Within r²SCAN, MnPtGa intermetallic (space group P-6m2) is found to have a perceptual lightness L* of 75, a colour parameter a* of -1, a b* (CIELAB color) of 1 and a CIELAB chroma C* of 2.
Within r²SCAN, Nb4GeC2Sb (space group P-6m2) is found to have a real relative permittivity (n² − k²) at 633 nm of -0.86 and an ε_2 at 633 nm of 22.
TiSr2GeO6 (space group Fm-3m) was studied in r²SCAN, where its shortest Ge–O distance equals 1.90 Å, its shortest Ti–O distance equals 1.96 Å and its shortest Sr–O distance equals 2.72 Å.
Within r²SCAN, AgMgC2O6 (space group P-1) is found to have a largest on-site spin moment (sphere-integrated) of 0.48 Bohr magnetons.
strontium tantalum vanadium oxide (Sr4Ta3VO12) (space group Im-3m) was studied in r2SCAN+U, where its real relative permittivity (n² − k²) at 633 nm equals -0.82 and its ε_2 at 633 nm equals 1.3.
calcium protactinium nitride (Ca3PaN4) (space group P2/c) was studied in r²SCAN, where its formation energy from the elements equals -1.40 eV/atom.
InNb4B2S (space group P-6m2) was studied in r²SCAN, where its orbital-resolved DOS at E_F for Nb 4d (eV⁻¹ per Nb atom) equals 0.52, its orbital-resolved DOS at E_F for In 5s (eV⁻¹ per In atom) equals 0.016, its orbital-resolved DOS at E_F for In 5p (eV⁻¹ per In atom) equals 0.18, its orbital-resolved DOS at E_F for B 2p (eV⁻¹ per B atom) equals 0.057 and its orbital-resolved DOS at E_F for S 3p (eV⁻¹ per S atom) equals 0.043.
thallium bismuth scandium oxide (TlBi2ScO6) (space group R3) was studied in r²SCAN, where its m_e* in the ab plane equals 2.2 mₑ and its m_e* along c equals 1.1 mₑ.